First-principles data

PBEsol run on otherwise clean Si(001)-(2×1) surface, band of the bend of SiH bonded to three Si (2 modes per cell) at the reacting site before the step Cl* + H* → HCl(g) (at the two atoms of one dimer (Si-Cl and Si-H)), cell area 2.4 nm² (remark: not checked against measurements) finished: infrared intensity (per cell, field normal to the surface) = 1.3 km/mol
rev-vdW-DF2 run on α-cristobalite SiO2(101) with 4.9 single silanols per nm², band of the bend of OH bonded to Si (one mode per cell) at the reacting site after the step O-H* + InMe3 → O-InMe2* + CH4, 1.6 nm² cell (remark: not checked against measurements; the product may have lower forms) finished: infrared intensity (per cell, field normal to the surface) = 29 km/mol